Calculated properties

Calculations on the gas-phase ion-pair formation e⁻ + HCOOMe → OCH3⁻ + HCO⁺ + e⁻ (parent molecule: methyl formate) with PBE0-D3(BJ)//ωB97X-D3(BJ) (remark: not checked against measurements) yield a 0 K thermochemical limit for the reaction of 11.17 eV.

With B2GP-PLYP-D3(BJ)//ωB97X-D3(BJ), we obtain for the gas-phase dissociative ionization e⁻ + HNO → NH⁺ + O + 2 e⁻ (remark: not checked against measurements; a ground state's spin is unsure) a 0 K thermochemical limit for the reaction of 18.38 eV.

With r2SCAN-D4//ωB97X-D3(BJ), we obtain for the gas-phase ion-pair formation e⁻ + W(CO)4(N2) → W(CO)3(N2)⁻ + CO⁺ + e⁻ (remark: not checked against measurements) a 0 K thermochemical limit for the reaction of 13.89 eV.

Calculations on dissociative ionization of gas-phase SnCl2I2 by electron impact to give SnClI2⁺ + Cl + 2e⁻ with CCSD(T)//ωB97X-D3(BJ) (remark: not checked against measurements) yield a 0 K thermochemical limit for the reaction of 11.37 eV.

With r2SCAN-D4//ωB97X-D3(BJ), we obtain for the gas-phase dissociative electron attachment e⁻ + SnCl4(NCMe) → SnCl3(NCMe) + Cl⁻ (NCMe: acetonitrile) (remark: not checked against measurements) a 0 K thermochemical limit for the reaction of -0.20 eV.

Calculations on the gas-phase dissociative electron attachment e⁻ + SnH3(NMe2) → SnH3⁻ + NMe2 with CCSD(T)//ωB97X-D3(BJ) (remark: not checked against measurements) yield a 0 K thermochemical limit for the reaction of 0.74 eV.

Calculations on the reaction Rh(PH3)(g) + e⁻ → Rh⁻(g) + PH3(g) with PBE0-D3(BJ)//ωB97X-D3(BJ) (remark: not checked against measurements; an atom's spin-orbit lowering may be too small) yield a 0 K thermochemical limit for the reaction of 0.89 eV.

Calculations on the gas-phase ion-pair formation e⁻ + W(OMe)4 → W(OMe)3⁺ + OCH3⁻ + e⁻ with PBE0-D3(BJ)//ωB97X-D3(BJ) (remark: not checked against measurements) yield a 0 K thermochemical limit for the reaction of 8.01 eV.